Calculated properties

1. rhombohedral AgNaC2N2 [R-3m]: r2SCAN directional harmonic mean hole mass ⟨1/mh*⟩⁻¹ 2.040 m₀, median photon energy of the optical transitions 7.823 eV
2. trigonal Ni2ZnBr6 [P-31m]: rVV10 (remark: doubtful) directional harmonic mean hole mass ⟨1/mh*⟩⁻¹ 0.895 m₀
3. Be2Mg3Se2Te3 [R3m]: MGGAC directional harmonic mean hole mass ⟨1/mh*⟩⁻¹ 0.576 m₀
4. rhombohedral ordered Si0.2Ge0.8 [R-3m], P = 3 GPa: PBEsol (remark: doubtful: the gap is so narrow that the bands may be inverted) directional harmonic mean hole mass ⟨1/mh*⟩⁻¹ 0.075 m₀
5. GeP2O6F2 [P-3], on the lattice of TiP2O6F2: r2SCAN+D3(BJ) (remark: doubtful) directional harmonic mean hole mass ⟨1/mh*⟩⁻¹ 2.921 m₀
6. BaAl2ZrO6 [R-3]: r2SCAN (remark: doubtful) directional harmonic mean hole mass ⟨1/mh*⟩⁻¹ 2.286 m₀
7. monoclinic ZnBeSe2 [Cm]: r2SCAN directional harmonic mean hole mass ⟨1/mh*⟩⁻¹ 0.377 m₀
8. rhombohedral Ga2Y2Sc3N7 [R3m], P = 6 GPa: r2SCAN directional harmonic mean hole mass ⟨1/mh*⟩⁻¹ 0.605 m₀
9. NbOI2 [C2/m]: LDA (remark: doubtful) directional harmonic mean hole mass ⟨1/mh*⟩⁻¹ 1.566 m₀
10. tetragonal AgBGeS4 [I-4]: PBEsol directional harmonic mean hole mass ⟨1/mh*⟩⁻¹ 1.908 m₀, median photon energy of the optical transitions 4.952 eV
11. PdSeBr [C2/m]: rev-vdW-DF2 (remark: doubtful) directional harmonic mean hole mass ⟨1/mh*⟩⁻¹ 2.022 m₀
12. trigonal Al2Mg2Se5 [P-3m1], P = 1 GPa: r2SCAN+D3(BJ) directional harmonic mean hole mass ⟨1/mh*⟩⁻¹ 0.684 m₀
13. monoclinic C2H6Mg [P21/c]: r2SCAN+D3(BJ) (remark: doubtful) directional harmonic mean hole mass ⟨1/mh*⟩⁻¹ 2.201 m₀
14. Al4GaNP4 [Imm2], +2% uniaxial strain along [001]: LDA directional harmonic mean hole mass ⟨1/mh*⟩⁻¹ 0.417 m₀
15. tetragonal Sr4Si3O10 [I4/mmm]: r2SCAN directional harmonic mean hole mass ⟨1/mh*⟩⁻¹ 1.130 m₀
16. monoclinic Sn2CdPbSeS3 [Cm]: LDA directional harmonic mean hole mass ⟨1/mh*⟩⁻¹ 0.202 m₀
17. triclinic C22H24S2 [P-1]: LDA (remark: doubtful) directional harmonic mean hole mass ⟨1/mh*⟩⁻¹ 4.359 m₀
18. orthorhombic TiHf2SiO8 [Cmm2]: r2SCAN directional harmonic mean hole mass ⟨1/mh*⟩⁻¹ 2.250 m₀
19. monoclinic NbAg2CuS3Te [Cc]: optPBE-vdW directional harmonic mean hole mass ⟨1/mh*⟩⁻¹ 0.727 m₀
20. rhombohedral ZnBaC2O6 [R-3m]: PBEsol directional harmonic mean hole mass ⟨1/mh*⟩⁻¹ 1.721 m₀
21. titanium(IV) oxide(B): PBEsol (remark: doubtful) directional harmonic mean hole mass ⟨1/mh*⟩⁻¹ 3.810 m₀ [observed: TiO2 (anatase, I41/amd): hole mass = 0.8 m_e (298 K)]
22. tetragonal silicon(IV) sulfide [I-42d]: r2SCAN directional harmonic mean hole mass ⟨1/mh*⟩⁻¹ 1.141 m₀
23. monoclinic SnBr2I2 [C2/c], P = 1 GPa: r2SCAN+D3(BJ) (remark: doubtful) directional harmonic mean hole mass ⟨1/mh*⟩⁻¹ 1.680 m₀
24. Sc2In2P3F3 [C2], +3% uniaxial strain along [010]: PBEsol directional harmonic mean hole mass ⟨1/mh*⟩⁻¹ 1.182 m₀, strain energy Es 1.975 meV per atom, applied uniaxial stress (σ > 0 for tension) 1.157 GPa